{"formula": "gas-phase ligand exchange between Co(CH2CHCH2)(CO)3 and AlI3 to form CoI(CO)3 and Al(CH2CHCH2)I2", "xc": "ωB97X-D3(BJ)", "Co-I distance (new bond, first product) [Å]": 2.45, "Mayer bond index for the Co-I bond formed in the first product": 1.01, "Co Hirshfeld charge (first product) [e]": 0.02, "Al-C bond length in the second product (bond formed by the reaction) [Å]": 1.95, "Mayer bond order of the new Al-C bond in the second product": 1.57, "charge on the aluminum centre in the second product by Hirshfeld partitioning [e]": 0.38}